First-principles data

Ca3MgGa3 in Cmcm by r²SCAN → stiffness coefficient c11 71.6 GPa, stiffness coefficient c12 29.7 GPa, stiffness coefficient c13 30.3 GPa, stiffness coefficient c22 61.6 GPa, stiffness coefficient c23 26.5 GPa, stiffness coefficient c33 66.5 GPa